Computed values

compound, symmetry, system, functional, calculated min. direct gap [eV]
trigonal Mg2CdZnO4, P3m1, "biaxial ε∥ = -1.2%, (0001) plane", PBEsol+D4, 0.769